First-principles data

Mo2Os3Si (P63/mmc)
functional: DFT (LDA)
bulk modulus K: 321 GPa

Y10Pt5Bi (P4/nbm, tetragonal)
functional: BEEF-vdW
remark: the magnetic order is undecided
highest magnetic moment on any atom: 0.05 μB
saturation magnetic polarisation Js: 0.02 T
abs(P(EF)): 3 %

La6MoO12 (R-3, rhombohedral)
functional: DFT-r2SCAN
shear modulus μ: 54 GPa
modulus of elasticity: 141 GPa

Co3FeN4 (P-43m)
functional: DFT-r2SCAN
atomic volume: 9 Å^3/atom

NiCu11Ge3Sb (001) (P21/m, monoclinic)
functional: DFT-r2SCAN
adsorption energy of intact H2 (r²SCAN): -0.29 eV

Ag4V2O7 (silver pyrovanadate) (C2, monoclinic)
functional: DFT-r2SCAN
atomic volume: 14 Å^3/atom

hexagonal Ni2In (0001) (P63/mmc, hexagonal), no spin
functional: DFT-r2SCAN
workfunction: 4.2 eV

Sr8Ti7O20(O2)2 (P21/c, monoclinic)
functional: r2SCAN+U
shear modulus μ: 80 GPa
modulus of elasticity: 201 GPa

B3S4Br (P3121, trigonal), start: r²SCAN
functional: G0W0@r2SCAN
minimum direct gap from r²SCAN-based G₀W₀: 5.14 eV
minimum direct gap minus fundamental gap from G0W0 on top of r2SCAN: 0.00 eV

CoIr3Ga4 (Im-3m), neutral Ga vacancy, Ga-rich
functional: DFT-r2SCAN
ΔEf: 1.0 eV

Ti2PdSn (I4/mmm, tetragonal)
functional: DFT-r2SCAN
crystal density: 7.72 g/cm3
ΔE vs. competing phases: 5 meV per atom
cohesive energy: 4.70 eV atom⁻¹
DOS(EF): 0.68 per eV per atom

NbMo6S8 (P1, triclinic)
functional: DFT-r2SCAN
atomic volume: 19 Å^3/atom